Computed values

[SOGGA] (001)-oriented orthorhombic SrAu3Sn3 surface (Pmmn, #59), slab thickness = 9.5 Å (remark: doubtful): N(E) within ~0.2 eV of EF = 0.319 states/eV per atom